BEEF-vdW gives Ce1 In4 Pd1(110) surface (Cmcm) (4.4 Å thick film) a total magnetic moment per atom of 0.21 μB/atom.
HISS gives As2 Fe4 Y1(100) surface (P42/mnm) (3.6 Å thick film) a total magnetic moment per atom of 1.73 μB/atom.
DFT-PBEsol predicts that Co4 Fe1 Ni3 (P-6m2) has a total magnetic moment per atom of 1.33 μB/atom.
r2SCAN+rVV10 predicts that Fe1 Pd1 Rh1 Zn1(110) surface (F-43m) (6.3 Å thick film) has a total magnetic moment per atom of 1.05 μB/atom.